First-principles data

r2SCAN+rVV10 gives wurtzite ZnS with Cd on 4.17% of the cation sites (stress-free, one quasi-random Zn46Cd2S48 cell, lowest unconstrained path found for polarization reversal in 48 formula units) (remark: not checked against measurements) an energy barrier for polarization reversal of 85.6 meV per formula unit.